Computed values

Y2Co4Si3P in P4mm / HSE06 (remark: doubtful: the average over energy may be far from the value at the Fermi level itself, and can even change the other way) / spin polarisation near the Fermi level: 2.36 %
LaMnOTe$_2$ in C2/m, I on the Te site (3-fold site), sublattice concentration 1/12 / r2SCAN (remark: not the ground state; doubtful: the average over energy may be far from the value at the Fermi level itself, and can even change the other way) / spin polarisation near the Fermi level: 68.61 %